Calculated properties

crystal  symmetry  case  functional  binding energy with respect to the top of the valence band [eV]
ordered Mg0.125Cd0.875Te  F-43m  Mg 2p3/2 core level  HSE06  49.65